{"formula": "K2NaLiS2", "sg": "No. 115", "xc": "GGA-PBEsol", "cell volume per atom [Å^3/atom]": 23.3}
{"formula": "khatyrkite (Al2Cu)", "xc": "GGA-PBEsol", "phonon contribution to the basal-plane electrical resistivity at 300 K [micro-ohm cm]": 5.170, "phonon-limited resistivity along the c axis at 300 K [micro-ohm cm]": 4.945, "λep": 0.377, "electron mean free path at 300 K [nm]": 16.04, "measured": "resistivity = 7 μΩ cm (θ, body-centred tetragonal, 293 K), resistivity = 8 μΩ cm (body-centered tetragonal)"}